When CH3NH2 adsorbed on Al/Cu-terminated θ-CuAl2(101) is calculated with rev-vdW-DF2 (remark: this method missed its lab check on binding energies), the harmonic free energy of adsorption at 10 Pa (200 °C) is 0.17 eV, the harmonic free energy of adsorption at 10 Pa (300 °C) is 0.41 eV and the harmonic free energy of adsorption at 10 Pa (400 °C) is 0.64 eV.